DFT results

Compound, Symmetry, System, Theory, Remark, Axial ⁹¹Zr hyperfine coupling b (A∥ = a + 2b) [MHz]
monoclinic ZrO₂, -, "O vacancy (V_O), charge +1, spin 1/2, on the O site with 3 Zr at a mean 2.09 Å, about C1 symmetry, nucleus: Zr with 6 O at 2.04 to 2.26 Å, with the most spin", DD-PBE0 on HSE06 geometries, "hardly checked against measurements for such a metal; the orbital term is left out, and may be large; the isotropic part lacks core polarization", -13.4
ordered Hf₀.₅Zr₀.₅O₂, "Pc, monoclinic", "defect pair of an interstitial H atom and an interstitial H atom (Hᵢ–Hᵢ), polar orthorhombic phase, Hf and Zr in alternate (001) planes, charge -1, spin 1/2, about C1 symmetry, nucleus: Zr with 1 H at 2.10 Å and 7 O at 2.10 to 2.37 Å, with the most spin", r2SCAN on HSE06 geometries, "hardly checked against measurements for such a metal; this charge is never the stable one; the orbital term is left out, and may be large; the isotropic part lacks core polarization; in a test radical the isotropic part was over 25% off the all-electron value", -7.33